Calculated properties

TaN (P-6m2), P trapped at a vacancy of N, P next to 6 Ta and 8 N
functional: r²SCAN
P vibrational energy ħω (lowest of three modes, frozen host lattice): 63 meV
second-lowest of the three local vibrational mode energies of P (host atoms fixed): 63 meV
highest of the three localised-mode energies of phosphorus (frozen host): 69 meV